Simulation summary

Compound	Space group	Case	Functional	Work function Φ [eV]
Al2 Zr3	P42/mnm, no. 136	(100) surface, 7.6 Å thick layer	DFT (PBEsol)	3.69
Mo2 Ta3 W1	Cmmm, no. 65	(100) surface, 6.9 Å thick layer	HSEsol+SOC	5.00
La1 Sc5 Zn4	-	slab model of the (101) surface, thickness ≈ 10 Å, indices referred to the ordered cell	rev-vdW-DF2	3.63
In2Al	C2/c	(001) surface, 13.3 Å film	HISS	4.03
Pt2 Sn1 U1	P63/mmc, no. 194	(11-20) surface, 8.3 Å thick layer	DFT (PBEsol)	3.96
Ag1 Ir1 Mo1 W1	-	slab model of the (001) surface, thickness t ≈ 10 Å (ordered-cell indices), Nb substitution at the outermost Mo sites	DFT (PBEsol)	3.77
Ge1 Ni1 Si1 Y1	Cmcm, no. 63	(001) surface, 6.0 Å thick layer	r2SCAN meta-GGA	4.17
Au6 Bi1 Sn3	Cmc21, no. 36	(010) surface, 10.8 Å thick layer	DFT (PBEsol)	4.52